Calculated properties

With SG4, we obtain for the point defect Ca$_\text{Mg}$ (site 3 of 3) in Mg$_{5}$Y$_{3}$ [#65] (1/20 substitution) a density of states within about 0.4 eV of the Fermi level of 0.868 states/eV per atom.
Calculations on Mg$_{2}$Pb$_{2}$S$_{3}$Se [#6] with HISS yield a calculated widest gap near the Fermi level of 1.483 eV and a calculated gap between filled and empty levels of 1.483 eV.
Calculations on Sr$_{2}$NiSbO$_{6}$ [#225] with r²SCAN yield a volume of 12.0 Å³ per atom.
With MS-B86bl, we obtain for the point defect Hf$_\text{Zr}$ (next to 3 Mg, 3 Sc and 6 Zr) in Mg$_{3}$ScZr$_{2}$ [#12] (1/12 substitution) a density of states within about 0.4 eV of the Fermi level of 0.895 states/eV per atom.